{"formula": "amorphous indium gallium oxide with an atomic In:Ga ratio of 3:1", "case": "In atom (with a share of the trapped electrons; neighbours O at 2.08, 2.18 and 2.24 Å; nearest metal In at 2.97 Å; 1.56 Å from the defect) at an O vacancy (charge 0; the missing O was bonded to 3 In; nearest metals In at 1.6 Å, In at 2.2 Å, In at 2.6 Å, In at 2.8 Å and Ga at 3.0 Å)", "xc": "HSE06 on r2SCAN geometries", "remark": "such values missed their lab check, which had only other elements; a learned potential made the glass", "quadrupole coupling C_Q of ¹¹⁵In [MHz]": -307, "field-gradient asymmetry η": 0.46}
{"formula": "Zn4SeS3", "sg": "P-43m", "case": "K on Zn's site, an ordered alloy", "xc": "DFT (r2SCAN)", "Bader charge of the K atom (defect charge -1) [e]": 0.76}
{"formula": "cubic BN (F-43m) with O/(O+N) = 6.25% (5.3×10²¹ cm⁻³)", "case": "periodic neutral impurities, r2SCAN lattice of the undoped host", "xc": "DFT (r2SCAN)", "remark": "not checked against measurements", "change from spin-orbit coupling in the Fermi level's depth in the band (undoped host with as many electrons in rigid bands) [eV]": 0.000}
{"formula": "gaseous LuS", "case": "name: lutetium monosulfide", "xc": "binary-encounter-Bethe (BEB) theory on G0W0 levels//ωB97X-D3(BJ)", "remark": "not checked against measurements", "total electron-impact ionization cross section at 8 eV [Å²]": 0.155, "total electron-impact ionization cross section at 10 eV [Å²]": 1.44, "total electron-impact ionization cross section at 12 eV [Å²]": 2.98, "total electron-impact ionization cross section at 15 eV [Å²]": 4.85, "total electron-impact ionization cross section at 20 eV [Å²]": 7.00, "total electron-impact ionization cross section at 30 eV [Å²]": 9.33}
{"formula": "cubic InAl₃As₄", "sg": "P4̄3m", "case": "B dopant on an In site, chemically ordered alloy", "xc": "DFT (r2SCAN)", "Bader charge of the B atom (defect charge 0) [e]": 0.26}
{"formula": "amorphous GeO2", "case": "one HF molecule", "xc": "r2SCAN on r2SCAN+rVV10 geometries", "remark": "not checked against measurements; a learned potential made the glass", "solution energy at the lowest site (from the free gas, negative if bound, median over 5 cells) [eV]": -0.51}
{"formula": "otherwise H-covered Si0.5Ge0.5(001)-2×1", "case": "band of the symmetric Ge-H stretch of GeH3 bonded to Si (2 modes per cell) at the reacting site after the step Ge2H6(g) → GeH3* + GeH3* (at the two atoms of one dimer (bare Si and bare Si)), 2.5 nm² cell", "xc": "rev-vdW-DF2", "remark": "the product may have lower forms", "harmonic wavenumber (intensity-weighted mean) [cm-1]": 2037}
{"formula": "amorphous indium gallium oxide with an atomic In:Ga ratio of 1:5", "case": "In atom (bonded to 5 O at 2.06 to 2.21 Å), pristine, quenched model 5", "xc": "HSE06 on r2SCAN geometries", "remark": "such values missed their lab check, which had only other elements; a learned potential made the glass", "quadrupole coupling C_Q of ¹¹⁵In [MHz]": -236}